Calculated properties

formula	space group	system	theory	volume [Å³ per atom]
ordered Sn0.5Si0.5O2	Pmma, orthorhombic	under an applied pressure of 1.5 GPa	rigid-ion Morse (force field)	22.1